[rev-vdW-DF2] the reaction HI* → H* + I* on Al/Ni-terminated NiAl(110) precovered with 10.7 O per nm², 0.94 nm² cell (remark: this method missed its lab check on clean surfaces' barriers; the surface itself rearranges; the saddle is mainly another motion than the bond's breaking): E_a of the reverse step, with the products adsorbed apart as the reference = 1.54 eV
[r2SCAN+rVV10] PCl3 on hydroxylated α-quartz SiO2(0001) with 9.7 geminal (Q2) silanols per nm², undissociated, 0.70 molecules/nm² (remark: this method missed its lab check): energy of adsorption, negative when adsorption is favorable = -0.36 eV
[scalar-relativistic r2SCAN] an isolated pair of neutral V and Ag atoms, lowest electronic state found, spin-unrestricted: ⟨S²⟩ value at R = 0.6 Å = 2.01, ⟨S²⟩ value at R = 0.7 Å = 6.02, ⟨S²⟩ value at R = 0.8 Å = 6.03, ⟨S²⟩ value at R = 0.9 Å = 6.04, ⟨S²⟩ value at R = 1 Å = 6.05, ⟨S²⟩ value at R = 1.1 Å = 6.06
[DD-r2SCAN] zinc blende Si0.5Ge0.5, boron interstitial, atomically ordered alloy, net magnetization 1 μB/cell (q = 0), 0 μB/cell (q = -1), metastable structure at q = 0 (remark: one charge is never the lowest (negative U); such values missed their lab check): vertical transition energy for radiative electron capture, initial charge state 0 = 0.29 eV, E_abs for electron photoemission to the conduction band from q = -1 (vertical) = 0.87 eV, photon energy of vertical emission on hole capture at charge -1, if radiative = 0.23 eV, vertical optical ionization energy, hole to the valence band, initial charge state 0 = 0.81 eV
[r2SCAN meta-GGA] amorphous indium gallium zinc oxide with an atomic ratio of In:Ga:Zn = 5:1:6, Zn atom (bonded to 5 O; to 4 O without the defect; 2.61 Å from the defect) at interstitial H (charge +1; as a hydroxyl; nearest metals Zn at 2.6 Å, Ga at 2.7 Å, Zn at 2.8 Å, Zn at 2.8 Å and In at 2.9 Å) (remark: not checked against measurements; a learned potential made the glass; without the cell's charged background, about 0.2 eV higher per unit of positive charge; with the core hole its sign may differ): initial-state Zn 1s core-level binding energy shift relative to the Zn average in the defect-free film = 0.35 eV, change in the atom's initial-state Zn 1s binding energy on introducing the defect = 0.29 eV
[ωB97M-V/C-PCM//B3LYP-D4] aqueous cleavage of the Si-Si bond of SiH-Si across the dimer of a nine-atom cage cut from Si(100) and capped with H (a cluster model of silicon) by F⁻, 3 added explicit waters, c(etchant) = 1 mol/L, associative path instead of the lowest path located (remark: this method missed its lab check; rough, as a constrained structure stands in for a saddle): activation free energy at 25 °C (largest rise from the reactants or any earlier minimum) = 77.0 kJ/mol
[binary-encounter-Bethe (BEB) theory on Hartree-Fock orbitals with an ωB97M-V threshold] gaseous SiCl4(NHMe2), name: tetrachloro(dimethylamine)silicon (remark: not checked against measurements): Maxwellian EII rate coefficient at kT_e = 2 eV = 3.9e-16 m³/s, Maxwellian EII rate coefficient at kT_e = 3 eV = 3.7e-15 m³/s, Maxwellian EII rate coefficient at kT_e = 5 eV = 2.7e-14 m³/s, Maxwellian EII rate coefficient at kT_e = 10 eV = 1.5e-13 m³/s
[r2SCAN meta-GGA] near-interfacial O_i defect in a SiO2/Si3N4 stack, 1.9 Å into the amorphous SiO2 from interface 1, bonded to 2 Si at charge +2, bonded to 2 Si at charge -2, Fermi level at the VBM of amorphous Si3N4, against O2 molecules (remark: one site in one model; includes a wider rearrangement of the stack; not checked against measurements): formation energy of the -2 charge state = 2.29 eV
[r2SCAN meta-GGA] amorphous InGaZnO4 of low density (5.24 g/cm³), O atom (neighbours Zn at 1.98 Å (which has 4 O), In at 2.09 Å (4 O), In at 2.10 Å (5 O); 3.52 Å from the defect) at an O vacancy holding one H (charge 0; as H on metal; the missing O was bonded to 1 In, 1 Ga and 1 Zn; nearest metals Zn at 1.9 Å, In at 2.3 Å, Ga at 3.2 Å, In at 3.7 Å and In at 3.8 Å) (remark: a learned potential made the glass; it may ionize in a larger cell; this form is never the stable one in HSE06): atomic s spin population ρ_s in the PAW sphere = 0.009 electrons, atomic p spin population (PAW sphere) = 0.010 electrons
[r2SCAN+rVV10] Si(OEt)4 adsorbed on fluorinated monoclinic HfO2(001), with 7.6 bridging F per nm², undissociated, 0.95 molecules/nm² (remark: one of several forms of this termination; the surface is metastable, as it has a lower form; at best metastable, as a reacted form is lower in r2SCAN+rVV10): minimum O-Hf distance between adsorbate O and surface Hf = 2.16 Å, minimum Si-O distance between adsorbate Si and surface O = 1.71 Å, largest Si-O bond length change upon adsorption = 0.253 Å, largest C-O bond length change upon adsorption = 0.013 Å
[DFT (PBEsol)] isolated Mo adatom on Cu(100) whose top layer contains Sb at a fraction of 1/4 (remark: not checked against measurements; the adatom is metastable, as it's lower once it enters or rearranges the surface; the added element's arrangement is assumed): adatom–surface atom exchange barrier, E_ex = 0.001 eV
[r2SCAN meta-GGA] amorphous indium gallium zinc oxide with an atomic ratio of In:Ga:Zn = 2:3:1, H atom (neighbours In at 1.80 Å (which has 4 O), Zn at 1.92 Å (4 O); nearest O at 2.66 and 2.70 Å) at an O vacancy holding one H (charge 0; as H on metal; the missing O was bonded to 1 In, 1 Ga and 1 Zn; nearest metals In at 1.9 Å, Zn at 2.1 Å, Ga at 2.3 Å, In at 3.3 Å and In at 3.4 Å) (remark: not checked against measurements; a learned potential made the glass; it may ionize in a larger cell; this form is never the stable one in HSE06): ¹H a_iso = 197 MHz, ¹H hyperfine coupling tensor principal component (smallest in magnitude) = 194 MHz, intermediate-magnitude principal value of the ¹H hyperfine tensor = 195 MHz, principal ¹H hyperfine coupling constant of greatest magnitude = 204 MHz